Computed values

Formula, System, Theory, Remark, Shortest Mo_ads–Mo_surf distance [angstrom], "d(Mo_ads–Si_surf), shortest [angstrom]", "d(F_ads–Mo_surf), shortest [angstrom]", "d(F_ads–Si_surf), shortest [angstrom]", d_max(Mo-F) within the adsorbate [angstrom]
MoF5 adsorbed on Si-terminated Mo3Si(110) precovered with 7.4 Cl per nm², 1.35 nm² cell, rev-vdW-DF2, "the layer rearranges into a higher form than its reference, and a lower one may exist; it may split as it lands", 2.53, 2.73, 2.08, 1.70, 2.19